r²SCAN on HSE06 geometries run on BN (space group F-43m), vanadium (V, which isn't a vacancy) on B's site, charge +1, spin 1/2, about D2d symmetry, nucleus: B with 4 N at 1.54 to 1.57 Å, 2.62 Å from the atom with the most spin, mean of 4 alike finished: ¹¹B quadrupolar coupling constant C_Q = 0.60 MHz, Voronoi spin population of the atom = 0.000 electrons